First-principles data

D022 ZrAl3 in I4/mmm, neutral Al-on-Zr antisite, 36-atom cell, Al-rich by DFT-PBE => defect formation energy 0.70 eV
β-germanium(IV) nitride, neutral interstitial N, supercell of 28 atoms, under germanium-rich conditions by DFT-PBEsol => defect formation energy 4.33 eV
LaYH₆O₆ in No. 174, neutral interstitial O, 28-atom host supercell, chemical potentials taken from the elemental phases by DFT-PBE (remark: doubtful: it includes the strain energy of another functional's geometry) => defect formation energy 0.47 eV
zircon (ZrSiO₄), neutral antisite Si on the Zr sublattice, 36-atom host supercell, chemical potentials taken from the elemental phases by MACE-MPA-0 (machine-learned potential) => defect formation energy 6.45 eV
PdTa₂S₃Se₃ in No. 8, neutral missing Ta atom (next to 4 S and 3 Se), 27-atom host supercell, chemical potentials taken from the elemental phases by r2SCAN+D3(BJ) => defect formation energy 6.37 eV
Hg (elemental mercury) in No. 191, neutral interstitial O atom, 27-atom host supercell, chemical potentials taken from the elemental phases by DFT (LDA) (remark: doubtful: it includes the strain energy of another functional's geometry) => defect formation energy -0.34 eV
VTaNbC₃ in No. 2, neutral antisite Nb on the Ta sublattice, 24-atom host supercell, chemical potentials taken from the elemental phases by DFT-PBEsol => defect formation energy 0.10 eV
SrMg₂ in No. 194, neutral missing Mg atom (site 1 of 2), supercell of 36 atoms, under magnesium-rich conditions by DFT (LDA) => defect formation energy 0.94 eV
Si₃GeSn₂ in No. 156, neutral interstitial Si, 24-atom host supercell, chemical potentials taken from the elemental phases by PET-OMAD-S (machine-learned potential) => defect formation energy 2.31 eV
CuPt-ordered InAlP₂, neutral missing P atom (next to 3 Al and 1 In), 28-atom host supercell, chemical potentials taken from the elemental phases by BLYP (remark: doubtful: it includes the strain energy of another functional's geometry) => defect formation energy 3.35 eV
monoclinic Y2O3 in C2/m, neutral Y vacancy (site 2 of 3), 30-atom cell, O-rich by MACE-MPA-0 (machine-learned potential) => defect formation energy 2.64 eV
Nb₂CN in No. 44, neutral missing N atom, 32-atom host supercell, chemical potentials taken from the elemental phases by PET-OMat-S (machine-learned potential) => defect formation energy 3.77 eV
CsKHCl in No. 99, neutral missing Cs atom, 32-atom host supercell, chemical potentials taken from the elemental phases by PET-OMat-S (machine-learned potential) => defect formation energy 2.11 eV
ZrN (zirconium mononitride) in No. 194, neutral missing N atom, supercell of 36 atoms, under nitrogen-rich conditions by DFT-r2SCAN => defect formation energy 3.75 eV
In (indium metal) in No. 166, neutral interstitial In, 27-atom host supercell, chemical potentials taken from the elemental phases by vdW-DF-cx (remark: doubtful: it includes the strain energy of another functional's geometry) => defect formation energy 0.68 eV
InGaTe2 in P2/m, neutral O interstitial, 24-atom cell, from the pure elements by DFT-r2SCAN (remark: doubtful: it includes the strain energy of another functional's geometry) => defect formation energy -1.20 eV
beta-Si3N4 in P63/m, neutral Si vacancy, 28-atom cell, N-rich by PET-OMat-S (machine-learned potential) => defect formation energy 8.52 eV
In₂AlAs₃ in No. 119, neutral missing In atom, 30-atom host supercell, chemical potentials taken from the elemental phases by PBEsol+D3(BJ) (remark: doubtful: it includes the strain energy of another functional's geometry) => defect formation energy 3.69 eV
Ge3Si4 in Cm, neutral Si vacancy (site 6 of 8), 42-atom cell, Si-rich by RPBE (remark: doubtful: it includes the strain energy of another functional's geometry) => defect formation energy 2.14 eV
HfZr₄N₅ in No. 12, neutral missing Zr atom (site 1 of 2), 30-atom host supercell, chemical potentials taken from the elemental phases by DFT-r2SCAN (remark: doubtful: it includes the strain energy of another functional's geometry) => defect formation energy 2.27 eV
CuIn₂O₄ in No. 141, neutral interstitial Li atom, 28-atom host supercell, chemical potentials taken from the elemental phases by DFT-PBEsol => defect formation energy -2.56 eV
Ti2Ge2SeS in P4mm, neutral Ge-on-Ti antisite (next to 4 Ge, 1 S and 4 Se), 24-atom cell, from the pure elements by DFT (LDA) => defect formation energy 3.67 eV
LiPd₂Sb in No. 225, neutral missing Li atom, 32-atom host supercell, chemical potentials taken from the elemental phases by DFT-r2SCAN (remark: doubtful: it includes the strain energy of another functional's geometry) => defect formation energy 1.51 eV
VBrCl in No. 8, neutral missing Br atom, 36-atom host supercell, chemical potentials taken from the elemental phases by PET-OMat-S+D3(BJ) (machine-learned potential) (remark: doubtful: it relaxed to a cell whose proportions differ from the given one's by over 8%) => defect formation energy 3.71 eV